When an isolated system of one neutral chlorine atom and one neutral calcium atom (best candidate found for the electronic ground state) is calculated with scalar-relativistic r²SCAN, the highest occupied orbital energy (0.45 Å apart) is -1.70 eV, the highest occupied orbital energy (0.5 Å apart) is -2.15 eV, the highest occupied orbital energy (0.6 Å apart) is -4.09 eV, the highest occupied orbital energy (0.7 Å apart) is -5.27 eV, the highest occupied orbital energy (0.8 Å apart) is -3.62 eV and the highest occupied orbital energy (0.9 Å apart) is -3.18 eV.

When a surface Ru atom (bonded to 6 Al and 4 Ru, and to O of the adsorbate; level with the adsorbate-free surface's top heavy atom; one of 2 alike) beside reacted RuO4 (split into O2Ru (on Al and Ru) and 2 × O (on Al and Ru)) on bare RuAl(110) (coverage 1.00 per nm²) is calculated with r²SCAN+rVV10 (remark: other products may be lower), the shortest bond length Ru-Al is 2.53 Å, the longest bond length Ru-Al is 2.80 Å, the shortest bond length Ru-Ru is 2.91 Å, the longest bond length Ru-Ru is 3.03 Å and the bond length Ru-O (to the adsorbate) is 2.02 Å.

When an O atom (of a hydroxyl; neighbours Zn at 1.97 Å (which has 4 O), Zn at 2.17 Å (4 O), In at 2.20 Å (5 O); H at 0.970 Å; 0.97 Å from the defect) at interstitial H (charge +1; as a hydroxyl; nearest metals Zn at 2.4 Å, In at 2.6 Å, Zn at 2.6 Å, Zn at 2.8 Å and In at 2.9 Å) in amorphous InGaZnO$_4$ with a low mass density of 5.24 g cm⁻³ (broadening = 1 eV, energy calibrated to expt. ZnO peak) is calculated with LAK with a full core hole on r²SCAN geometries (remark: not checked against measurements; a learned potential made the glass), the peak cross-section of the O K-edge absorption (1st of 3 peaks) is 1.52 Mb, the peak cross-section of the O K-edge absorption (2nd of 3 peaks) is 0.52 Mb and the peak cross-section of the O K-edge absorption (3rd of 3 peaks) is 0.53 Mb.

When CH$_3$C(CH$_2$)NCHCNC on Ni-terminated delta-Ni$_2$Si(100) (axes b < a < c) is calculated with rev-vdW-DF2 (remark: this method missed its lab check), the formation energy (against CH4(g), NH3(g) and H2(g)) is 7.86 eV.

We ran PBEsol on the Σ11 (113)[1-10] symmetric tilt grain boundary in diamond-cubic Ge (remark: not checked against measurements) and found that its work of separation is 1.89 J/m².

We ran r²SCAN+rVV10 on Mg-doped polar orthorhombic ZrO$_2$ (Pca2₁) with Mg on 3.12% of cation sites and charge-compensating vacancies on 1.56% of O sites (biaxially strained (+1%) (001) film, one Zr$_{31}$MgO$_{63}$ special quasi-random supercell, monodomain state, direction 1 the long axis and direction 3 the polar axis, with P measured from fluorite) (remark: not checked against measurements) and found that its piezoelectric constant e33 is -1.80 C/m², its piezoelectric constant e31 is -2.11 C/m², its piezoelectric constant e32 is -1.94 C/m², its piezoelectric constant e15 is -0.37 C/m² and its piezoelectric constant e24 is 0.63 C/m².

When the removal of one surface atom as ZrF4(g) on initially clean monoclinic ZrO$_2$($\bar{1}$11) with 5.3 HF per nm² adsorbed (in-plane supercell area: 1.33 nm2) is calculated with r²SCAN+rVV10 (remark: not checked against measurements; a rebuilt layer, which a real surface needn't reach; an upper bound), the removal energy (at the easiest site found, with any ligands taken from the surface) is 6.81 eV.

We ran optB88-vdW//rev-vdW-DF2 on SiHBr$_3$_ads → SiBr$_3$_ads + H_ads on silicon-terminated NbSi$_2$(10$\bar{1}$2) (remark: not checked against measurements) and found that its reaction energy (each species adsorbed separately) is -1.03 eV.

When the reaction CH3C(O)CHC(CH)O* → CH3C(O)CHC(C)O* + H* on Si-terminated CoSi2(111) is calculated with harmonic transition-state theory on RPBE//rev-vdW-DF2 (remark: the surface itself rearranges), the log10 of the forward rate constant in s⁻¹ (200 °C) is 5.2, the log10 of the forward rate constant in s⁻¹ (300 °C) is 6.6, the log10 of the forward rate constant in s⁻¹ (400 °C) is 7.6 and the log10 of the backward rate constant in s⁻¹ (300 °C, per site at unit coverages) is 6.7.

When gaseous P(NH2)2 (name: diamidophosphorus) is calculated with CCSD(T)//ωB97X-D3(BJ) (remark: not checked against measurements), the vertical ionization energy is 6.76 eV, the adiabatic ionization energy is 6.02 eV, the adiabatic electron affinity is 0.36 eV and the anion vertical detachment energy is 0.78 eV.

When C on Si's site next to Ga on Si's site in α-quartz SiO2 (space group P3221) (charge -1, C1 symmetry, local vibrational mode: the 4th highest of 5, in a phonon gap) is calculated with r2SCAN (remark: its lab check passed, but had no case like this), the isotope shift of the harmonic wavenumber (¹³C in place of ¹²C at the defect's C) is -6.6 cm-1.

We ran unimolecular rate theory on CCSD(T)//PBE0-D3(BJ) on gaseous Al(CH3CH(CH2)CH3)2(CH2CHCH2) (10 Pa in 100 Pa of N2) (remark: the same calculation in ωB97M-V missed its lab check on main-group rates) and found that its log10 of an upper bound on the total one-step unimolecular decomposition rate in s⁻¹ (100 °C) is -2.7, its log10 of an upper bound on the total one-step unimolecular decomposition rate in s⁻¹ (200 °C) is 0.7, its log10 of an upper bound on the total one-step unimolecular decomposition rate in s⁻¹ (300 °C) is 2.9, its log10 of an upper bound on the total one-step unimolecular decomposition rate in s⁻¹ (400 °C) is 4.5 and its temperature at which an upper bound on the total one-step unimolecular decomposition rate reaches 0.01 s⁻¹ is 115 °C.

When the reaction CHOH* → HCO* + H* on Mo/N-terminated β-Mo2N(001) is calculated with harmonic transition-state theory on optB88-vdW//rev-vdW-DF2 (remark: the same calculation in rev-vdW-DF2 missed its lab check on barriers; the program warned about an electronic state), the log10 of the forward rate constant in s⁻¹ (200 °C) is 7.6, the log10 of the forward rate constant in s⁻¹ (300 °C) is 8.5 and the log10 of the forward rate constant in s⁻¹ (400 °C) is 9.2.

When the formation of F⁻ and neutral SiF$_3$(thf) by DEA to SiF$_4$(thf) in the gas phase (thf: tetrahydrofuran) is calculated with PBE0-D3(BJ)//ωB97X-D3(BJ) (remark: not checked against measurements), the thermochemical threshold energy at 0 K is 3.36 eV.

We ran ωB97X-D3(BJ) on gaseous IBr⁻ (doublet, anion of: iodine monobromide) and found that its I-Br distance is 2.976 Å.

We ran ωB97M-V//ωB97X-D3(BJ) on the gas-phase dissociative ionization e⁻ + CoF(OH) → CoF + OH⁺ + 2 e⁻ (remark: not checked against measurements; a ground state's spin is unsure; spin-contaminated) and found that its thermochemical threshold energy at 0 K is 17.19 eV.

When the gas-phase DEA reaction TaH$_2$Cl + e⁻ → TaH$_2$⁻ + Cl is calculated with r²SCAN-D4//ωB97X-D3(BJ) (remark: not checked against measurements; a ground state's spin is unsure), the thermochemical threshold energy at 0 K is 4.50 eV.

When tetragonal titanium aluminide (space group P4/mmm) (L10 structure, in tension along [001], other stresses relaxed) is calculated with r2SCAN, the true tensile stress (at 1% tensile strain) is 1.32 GPa, the true tensile stress (at 2.5% tensile strain) is 3.30 GPa, the true tensile stress (at 5% tensile strain) is 6.56 GPa, the true tensile stress (at 7.5% tensile strain) is 9.62 GPa, the true tensile stress (at 10% tensile strain) is 12.4 GPa and the true tensile stress (at 12.5% tensile strain) is 15.1 GPa.

When gaseous MnBr(CO)3 (name: bromotricarbonylmanganese) is calculated with ωB97M-V//ωB97X-D3(BJ) (remark: not checked against measurements; the double hybrid and the other functionals disagree), the vertical ionization energy is 9.12 eV.

When dicarbonyl(cyclopentadienyl)(ethyl)ruthenium adsorbed on a full inhibitor layer of acetic acid (bound by AcOH + NH2* → C2H3O2* + NH3; 4.3 per nm²) on amorphous Si$_3$N$_4$ surface with 4.3 NH$_2$ nm⁻² and 4.3 NH nm⁻² (1.16 nm² periodic slab model) is calculated with transition-state theory on ωB97M-V//r²SCAN+rVV10 (remark: not checked against measurements; one patch of a glass that a learned potential made; the slab has a lower form; with estimated vibrations), the Arrhenius activation energy of molecular desorption (250 °C) is 0.82 eV, the log10 of the rate constant of molecular desorption in s⁻¹ (150 °C) is 8.1, the log10 of the rate constant of molecular desorption in s⁻¹ (250 °C) is 10.0 and the log10 of the rate constant of molecular desorption in s⁻¹ (350 °C) is 11.3.

We ran rev-vdW-DF2 on the sublimation Zn2(C8H18NO)2(Et)2(s) → Zn2(C8H18NO)2(Et)2(g) (C8H18NO has SMILES CC(CC(C)(C)[O-])N(C)C) (P$\bar{1}$ phase, molecular solid, 1 formula unit in each primitive cell) (remark: this method missed its lab check on differences between like compounds; probably too high, as the crystal has no thermal expansion or disorder) and found that its sublimation entropy at 298 K and 1 bar is 252 J/(mol K).

When the reaction [C4H9S]* + AlMe3 → Me* + [C4H9S]AlMe2 (AlMe3 = trimethylaluminium) at a full inhibitor layer of butanethiol (bound by BuSH → C4H9S* + ½ H2; 5.7 per nm²) on pristine Ru(0001) (1.57 nm² periodic slab model) is calculated with optB88-vdW//r²SCAN+rVV10 (remark: not checked against measurements), the reaction energy (from the separated reactants to the adsorbed products) is 1.31 eV and the reaction energy (from the separated reactants to the separated products) is 2.15 eV.

We ran r²SCAN+rVV10 on t-Hf$_{0.5}$Zr$_{0.5}$O$_2$:Y (P42/nmc) with 6.25% Y on the cation sublattice and 1.56% charge-compensating V_O on the O sublattice (ε$_{xx}$ = ε$_{yy}$ = +3% referred to the polar phase's (001) plane, this phase's own lowest-energy orientation, one SQS realization, Hf$_{15}$Zr$_{15}$Y$_2$O$_{63}$) (remark: the tetragonal cell is distorted, and is tetragonal only on average) and found that its mean Born effective charge of Y is 3.94 e, its mean Born effective charge of Hf is 5.14 e, its mean Born effective charge of Zr is 5.25 e and its mean Born effective charge of O is -2.60 e.

When gaseous TiCl3(OSiMe3) (name: trichloro(trimethylsiloxo)titanium) is calculated with ωB97X-D3(BJ), the Ti-Cl distance (center to ligand) is 2.188 Å, the Ti-O distance is 1.722 Å, the smallest Cl-Ti-Cl angle is 109 degrees, the largest Cl-Ti-Cl angle is 111 degrees, the smallest Cl-Ti-O angle is 107 degrees and the largest Cl-Ti-O angle is 110 degrees.

We ran PBEsol + Boltzmann transport with a constant mean free path on tetragonal YCu$_2$Sn$_2$ (space group P4/nmm) (r2SCAN lattice parameters and atomic positions) (remark: the same calculation in r2SCAN missed its lab check) and found that its apparent carrier density from the size of the mean Hall coefficient at 295 K is 2.47 ×10²² cm⁻³ and its Hall mobility at 295 K per nm of mean free path is 1.56 cm²/(V s).

We ran ωB97M-V//ωB97X-D3(BJ) on the gas-phase dissociation Ta(NtBu)Br2⁺ → TaBr2⁺ + NtBu (remark: not checked against measurements) and found that its dissociation energy at 0 K is 6.12 eV.

We ran r²SCAN-D4//ωB97X-D3(BJ) on the gas-phase dissociative ionization e⁻ + IrO2H2 → IrO2H⁺ + H + 2 e⁻ (remark: not checked against measurements) and found that its thermochemical threshold energy at 0 K is 12.69 eV.

When substitutional Hf on the Mo site at the maximum of the generalized stacking fault energy (GSFE) curve for 1/2[11$\bar{1}$] slip on the (112) plane in cubic molybdenum (space group Im$\bar{3}$m) is calculated with RPBE on r²SCAN geometries (remark: not checked against measurements), the segregation energy (on the site nearest the fault plane, negative if bound) is -0.175 eV.

We ran ωB97M-V//ωB97X-D3(BJ) on gaseous TaEtCl2⁺ (rearranged, cation of: dichloro(ethyl)tantalum) and found that its ground-state spin multiplicity is 2.

We ran HSE06 on r²SCAN geometries on a Ga atom (bonded to 5 O; 2.47 Å from the defect) at interstitial H (charge -1; as a hydroxyl; nearest metals Zn at 2.4 Å, Ga at 2.5 Å, Zn at 3.0 Å, In at 3.2 Å and Ga at 3.3 Å) in amorphous In-Ga-Zn-O (In:Ga:Zn = 4:2:3) (remark: such values missed their lab check; a learned potential made the glass; it may ionize in a larger cell; metals trap two of the electrons, and in HSE06 such forms are almost never as stable as charge +1; includes a lasting rearrangement of the glass) and found that its quadrupole coupling C_Q of ⁷¹Ga is 8.5 MHz.

When an O atom (bonded to 3 In; 2.52 Å from the defect) at interstitial H (charge -1; as H on metal; nearest metals In at 1.8 Å, In at 2.1 Å, In at 3.1 Å, In at 3.5 Å and In at 3.7 Å) in indium gallium oxide (amorphous, 3 In per 1 Ga) is calculated with r2SCAN (remark: not checked against measurements; a learned potential made the glass; usually not the lowest form at this charge; without the cell's charged background, about 0.2 eV higher per unit of positive charge; with the core hole its sign may differ), the initial-state O 1s binding-energy shift (relative to its element's mean in the defect-free film) is -0.30 eV and the initial-state O 1s binding-energy shift (relative to the same atom without the defect) is -0.25 eV.

We ran PBEsol (partly with r²SCAN force constants) + T-matrix and Boltzmann transport on N on O's site in rutile SnO2 (space group P42/mnm) (charge -1, no free-carrier scattering, 1e20 defects/cm³) (remark: the same calculation in r2SCAN missed its lab check on dopants that give free carriers) and found that its mean phonon-defect scattering rate from the mass change alone (1.5 THz) is 0.00023 ns⁻¹, its mean phonon-defect scattering rate from the mass change alone (2 THz) is 0.00069 ns⁻¹, its mean phonon-defect scattering rate from the mass change alone (3 THz) is 0.0049 ns⁻¹, its mean phonon-defect scattering rate from the mass change alone (4 THz) is 0.028 ns⁻¹, its mean phonon-defect scattering rate from the mass change alone (6 THz) is 0.68 ns⁻¹ and its mean phonon-defect scattering rate from the mass change alone (8 THz) is 2.3 ns⁻¹.